Computed values

According to DFT (PBEsol), orthorhombic UWB4 (Cmmm, no. 65) (under biaxial strain of +2% in the (001) plane) (remark: doubtful) has a magnetic moment of 0.1 μB/atom.
According to DFT-LDA, monoclinic MnFe3PtNi (Pm, no. 6) has a magnetic moment of 1.3 μB/atom.
At the Hartree-Fock level, orthorhombic nickel molybdate (Cmcm, no. 63) (parallel spins) shows a magnetic moment of 0.3 μB/atom.
At the LDA+U level, Cr2Se2ClI (Pmm2) (+1% biaxial strain in the (001) plane) shows a magnetic moment of 1.0 μB/atom.
According to MS-PBEl, tetragonal NpIr2Si2 (P4/nmm, no. 129) (under uniaxial strain of +2.25% in the [001] direction) (remark: not the ground state) has a magnetic moment of 0.7 μB/atom.
According to DFT (r2SCAN), tetragonal HfMn2Ga5 (I4/mmm, no. 139) (ferromagnetic (110) sheets with alternating magnetization) has a magnetic moment of 0.0 μB/atom.
At the DFT-LDA level, tetragonal WCo2Ni (I-4m2, no. 119) shows a magnetic moment of 0.2 μB/atom.
According to DFT (PBEsol), tetragonal TiFe3Al2 (P4/mmm, no. 123) (under biaxial strain of -1.2% in the (001) plane) has a magnetic moment of 0.2 μB/atom.
At the PBEsol+U level, wolframite-type manganese molybdate ((001) in-plane biaxial strain of -2.25%, no out-of-plane cell relaxation) shows a magnetic moment of 0.8 μB/atom.
According to DFT (r2SCAN), orthorhombic Gd3Si7 (Cmmm, no. 65) has a magnetic moment of 2.1 μB/atom.
According to BEEF-vdW, tetragonal Co4Pd4PtRu4 (I4/m, no. 87) (lattice fixed to that of Co4Pd4PtNi4) has a magnetic moment of 0.5 μB/atom.
According to hybrid DFT (HSE06), cubic Mn4Rh4Ir3RuSi4 (P-43m, no. 215) has a magnetic moment of 1.2 μB/atom.